Computed values

## Am$_{3}$AlNiS$_{7}$ in P6$_{3}$, hexagonal
r2SCAN shifted to the HSE06 gap results
refractive index at long wavelengths: 3.58
electronic permittivity: 12.8
refractive index at 589 nm: 1.67
birefringence at long wavelengths: 0.258
birefringence at 589 nm: 0.230
onset of direct absorption at 1 per μm: 1.44 eV

## Cs$_{5}$AsSe$_{4}$F$_{2}$ in Amm2, orthorhombic
r2SCAN+rVV10 shifted to the HSE06 gap results
refractive index at long wavelengths: 1.86
electronic permittivity: 3.45
refractive index at 589 nm: 1.94
birefringence at long wavelengths: 0.022
birefringence at 589 nm: 0.025
onset of direct absorption at 1 per μm: 2.72 eV

## ZnLi$_{3}$NaTeO$_{6}$ in C2, monoclinic
r2SCAN shifted to the HSE06 gap results
refractive index at long wavelengths: 1.77
electronic permittivity: 3.14
refractive index at 589 nm: 1.79
birefringence at long wavelengths: 0.033
birefringence at 589 nm: 0.035
Abbe number: 50

## NpCuPb$_{2}$O$_{8}$ in C2/m, monoclinic
r2SCAN shifted to the HSE06 gap results
refractive index at long wavelengths: 2.46
electronic permittivity: 6.08
refractive index at 589 nm: 3.06
birefringence at long wavelengths: 0.478
birefringence at 589 nm: 1.506
onset of direct absorption at 1 per μm: 2.18 eV

## Pb$_{2}$Cs$_{2}$SeS$_{2}$ in C2/m, monoclinic
r2SCAN+rVV10 shifted to the HSE06 gap results
refractive index at long wavelengths: 2.60
electronic permittivity: 6.75
refractive index at 589 nm: 3.05
birefringence at long wavelengths: 0.301
birefringence at 589 nm: 0.801
onset of direct absorption at 1 per μm: 1.59 eV

## CsUP$_{2}$O$_{8}$ in C2/m, monoclinic
r2SCAN+U shifted to the HSE06 gap results
refractive index at long wavelengths: 1.67
electronic permittivity: 2.78
refractive index at 589 nm: 1.70
birefringence at long wavelengths: 0.017
birefringence at 589 nm: 0.020
Abbe number: 28

## Sr$_{3}$TeO$_{4}$Br$_{2}$ in Amm2, orthorhombic
r2SCAN shifted to the HSE06 gap results
refractive index at long wavelengths: 1.85
electronic permittivity: 3.42
refractive index at 589 nm: 1.88
birefringence at long wavelengths: 0.099
birefringence at 589 nm: 0.107
Abbe number: 35

## rubidium sodium gallium chloride RbNaGa2Cl8 in R-3, No. 148
r2SCAN+rVV10 shifted to the HSE06 gap results
refractive index at long wavelengths: 1.68
electronic permittivity: 2.81
refractive index at 589 nm: 1.70
birefringence at long wavelengths: 0.009
birefringence at 589 nm: 0.010
Abbe number: 46